{"compound": "BaLa₂O₄", "space_group": "Cc", "method": "r2SCAN+U ΔSCF, scaled to measurement", "estimated energy of the first 4f–5d absorption band of Eu²⁺ [eV]": 2.26}
{"compound": "CaLu2O2F4", "space_group": "P-3m1", "method": "r2SCAN+U ΔSCF, scaled to measurement", "estimated energy of the first 4f–5d absorption band of Eu²⁺ [eV]": 2.98}
{"compound": "Ba3Sr2F10", "space_group": "R-3m", "system": "site: Ba", "method": "r2SCAN+U ΔSCF estimate, scaled to measurement", "estimated energy of the first 4f–5d absorption band of Eu²⁺ [eV]": 3.10}